Computed values

3C-silicon carbide, As substituting for Si, charge +1 by PBEsol (partly with r2SCAN force constants) + T-matrix (remark: not checked against measurements; the defect's scattering is probably a little low; a weak resonance can come from the cell's size) → phonon frequency at the scattering resonance 6.2 THz
alpha-gallium oxide, Ta substituting for Ga, charge +2 by r2SCAN + T-matrix (remark: not checked against measurements; the defect's scattering is probably a little low; a weak resonance can come from the cell's size) → phonon frequency at the scattering resonance 2.8 THz
magnesium oxide (#225), Sr substituting for Mg, neutral by r2SCAN + T-matrix (remark: not checked against measurements) → phonon frequency at the scattering resonance 4.9 THz
carbon (#227), As interstitial, charge +1, 2 unpaired electrons by HSE06 (partly with r2SCAN force constants) + T-matrix (remark: not checked against measurements; leaves out scattering by the defect's spin or reorientation; from a small supercell, whose images affect the defect strongly) → phonon frequency at the scattering resonance 5.9 THz
c-silicon, Al interstitial, charge +1 by PBEsol (partly with r2SCAN force constants) + T-matrix (remark: not checked against measurements; from a small supercell, whose images affect the defect strongly) → phonon frequency at the scattering resonance 6.8 THz
wurtzite BeO (P63mc), F on O's site, charge +1 by r2SCAN + T-matrix (remark: not checked against measurements; the defect's scattering is probably a little low; a weak resonance can come from the cell's size) → phonon frequency at the scattering resonance 7.0 THz
cubic boron arsenide, P substituting for B, charge +1, 1 unpaired electron by PBEsol (partly with r2SCAN force constants) + T-matrix (remark: not checked against measurements; leaves out scattering by the defect's spin or reorientation; rough, as its electronic state depends on the k-points) → phonon frequency at the scattering resonance 2.8 THz
zinc-blende indium phosphide (#216), Sc substituting for In, neutral by r2SCAN + T-matrix (remark: not checked against measurements) → phonon frequency at the scattering resonance 2.9 THz